Calculated properties

- LaSc(BO3)2 (space group R-3), wavelength: 589: HSE06 refractive index n at 589 nm from the HSE06 band structure 1.79, birefringence at 589 nm from the HSE06 band structure 0.059